Calculated properties

Compound	Symmetry	System	Theory	Remark	Result
Y4BSeS2	P2/m	-	r²SCAN+SOC	doubtful: it includes the strain energy of another functional's geometry	energy relative to the Cmmm order 43.15 meV/atom
VTaCu6Te8	P-4m2	ε_biax = +3% in the (110) plane, all other strains zero	PBEsol	-	calculated smallest direct gap 0.777 eV
Al4SrBaS8	C222	under biaxial strain of +2% in the (100) plane	r2SCAN	-	volume 26 Å³/atom
AlAg7	Fmmm	shear strain of +1.5% between the [010] and [100] directions	r2SCAN	-	mean distance to the nearest neighbour 2.828 Å; shortest distance from Al to its first shell of neighbours 2.811 Å; longest distance from Al to its first shell of neighbours 2.894 Å
Cd3GeTe4	Pm-3m	-	PBEsol	-	bulk modulus 57 GPa
Sn6AuAg2Ni3Pd3	R3	-	vdW-DF2	-	density of states within about 0.4 eV of the Fermi level 0.371 states/eV per atom
Cs3TaSe4	I-42m	at 1.5 GPa	PBEsol	-	volume 45 Å³/atom
FeMn4Hf5	P4/mmm	-	LDA	-	calculated band gap 0.0 eV
Al3NiRu2	P4/mmm	ε_[001] = -0.8%, uniaxial	MACE-MPA-0 (machine-learned potential)	-	energy relative to the unstrained cell 0.791 meV/atom; uniaxial stress, positive in tension -2.456 GPa
Mn6Mo3CrV2	I4mm	at 4.5 GPa	r2SCAN	-	change in volume -1.558 %
hexalithium uranate	R-3m	under biaxial strain of +1% in the (0001) plane	r²SCAN+D4	-	static permittivity 7
Tl4Cs4Te4SeS	P-1	under biaxial strain of -0.75% in the (001) plane	HSE06	-	calculated band gap 0.0 eV